Computed values

rVV10 predicts that the neutral point defect Br_S (6-fold site) in Br2 Mo2 S1 (Cmcm) (30 atoms per supercell, pure elements as reference) has a formation energy of 2.75 eV.

DFT-PBEsol gives the neutral point defect Sb_As in As1 Ga2 In1 Sb2 (P3m1) (24 atoms per supercell, pure elements as reference) a formation energy of 0.07 eV.

MACE-MPA-0+D3(BJ) (machine-learned potential) predicts that the neutral point defect V_S (site 2 of 5) in Hf3 S5 Se1 (P3m1) (36 atoms per supercell, pure elements as reference) has a formation energy of 3.84 eV.

SevenNet-l3i5 (machine-learned potential) gives the neutral point defect Lu_i in La1 Lu1 O6 Y2 (P3m1) (30 atoms per supercell, pure elements as reference) a formation energy of 3.31 eV.

rev-vdW-DF2 gives the neutral point defect V_Se in 2H-CrSe2 (Se-rich chemical potentials, 24 atoms per supercell, biaxial ε∥ = +1% in (0001)) (remark: doubtful) a formation energy of 2.36 eV.

DFT-PBEsol predicts that a neutral H interstitial in rock-salt CsF (Fm-3m) (32-atom cell, F-rich) (remark: doubtful: the cell's symmetry or starting geometry may have kept it from a lower structure) has a formation energy of 3.04 eV.

DFT-r2SCAN gives the neutral point defect C_i in B1 P1 Ta2 (R-3m) (28 atoms per supercell, pure elements as reference) a formation energy of 2.90 eV.

PET-OMat-S (machine-learned potential) gives the neutral point defect V_Ca (7-fold site) in Al2 Ca3 Ge2 (Immm) (35 atoms per supercell, pure elements as reference) a formation energy of 2.06 eV.

r²SCAN+D3(BJ) predicts that the neutral point defect V_Te (site 4 of 9) in Bi4 In1 Sb1 Te9 (P1) (30 atoms per supercell, pure elements as reference) (remark: doubtful: it includes the strain energy of another functional's geometry) has a formation energy of 1.54 eV.

PBE+D3(BJ) gives the neutral point defect O_i in Ag2 Na1 (Fd-3m) (Ag-rich environment, 24 atoms per supercell) (remark: doubtful: it includes the strain energy of another functional's geometry) a formation energy of -0.94 eV.

r²SCAN+rVV10 predicts that a neutral As-on-Ag antisite in SrAgAs (P63/mmc) (24-atom cell, from the pure elements) (remark: doubtful: it includes the strain energy of another functional's geometry) has a formation energy of 0.68 eV.

r²SCAN+rVV10 predicts that a neutral Bi-on-Te antisite (site 2 of 7) in GeBi3SbTe7 (P3m1) (36-atom cell, from the pure elements) (remark: doubtful) has a formation energy of 1.48 eV.

DFT-PBE predicts that the neutral point defect O_i in Ga1 In1 N2 (P3m1) (36 atoms per supercell, pure elements as reference) (remark: doubtful: it includes the strain energy of another functional's geometry) has a formation energy of 0.80 eV.

rev-vdW-DF2 gives the neutral point defect V_Nb in C4 Nb1 Ta2 Ti1 (P2/m) (32 atoms per supercell, pure elements as reference) (remark: doubtful: it includes the strain energy of another functional's geometry) a formation energy of 5.07 eV.

PET-OMat-S (machine-learned potential) predicts that the neutral point defect Sb_Ga (site 3 of 4) in Al1 Ga4 Sb5 (Cm) (30 atoms per supercell, pure elements as reference) has a formation energy of 1.58 eV.

MACE-MPA-0+D3(BJ) (machine-learned potential) predicts that the neutral point defect As_Ga in As3 Ga1 In3 P1 (R3m) (32 atoms per supercell, pure elements as reference) has a formation energy of 1.46 eV.

DFT-PBE predicts that the neutral point defect O_i in Ge1 O8 Si1 Zr2 (I-4) (24 atoms per supercell, pure elements as reference) (remark: doubtful: it includes the strain energy of another functional's geometry) has a formation energy of 2.84 eV.

DFT (LDA) predicts that the neutral point defect Sn_i in Ge2 Si1 Sn1 (P-4m2) (32 atoms per supercell, pure elements as reference) has a formation energy of 2.88 eV.

PET-MAD-S 1.6 (machine-learned potential) gives the neutral point defect V_N (next to 6 Sc) in In1 N3 Sc2 (P-3m1) (24 atoms per supercell, pure elements as reference) a formation energy of 4.77 eV.

DFT-r2SCAN gives the neutral point defect V_Mo (site 1 of 2) in Mo1 N1 (P63/mmc) (Mo-rich chemical potentials, 32 atoms per supercell, biaxial ε∥ = -0.8% in (0001)) a formation energy of 1.10 eV.

PET-OMat-S (machine-learned potential) gives the neutral point defect V_N (site 3 of 4) in Hf1 N4 Ti1 Zr2 (Pmm2) (32 atoms per supercell, pure elements as reference) a formation energy of 3.16 eV.

r²SCAN+rVV10 predicts that the neutral point defect V_S in CdI2-type HfS2 (Hf-rich environment, 27 atoms per supercell) (remark: doubtful: it includes the strain energy of another functional's geometry) has a formation energy of 1.65 eV.

BLYP predicts that the neutral point defect V_O (2-fold site) in In1 O8 Si2 Ta1 (I-4m2) (36 atoms per supercell, pure elements as reference) (remark: doubtful: it includes the strain energy of another functional's geometry) has a formation energy of 5.43 eV.

MACE-MPA-0 (machine-learned potential) gives a neutral Cu vacancy in Al2Cu (P-3m1) (27-atom cell, Al-rich) a formation energy of 0.50 eV.